formula, symmetry, theory, relative total energy (Pmmn phase taken as zero) [meV atom⁻¹]
tantala, I4/mmm, WC, 164.7